Crystal  Symmetry  Functional  Largest on-site spin moment (sphere-integrated) [μ_B]
Co2S3  P-31c  DFT-r2SCAN  1.93
Fe3NiAl4  P2/m  DFT-r2SCAN  2.23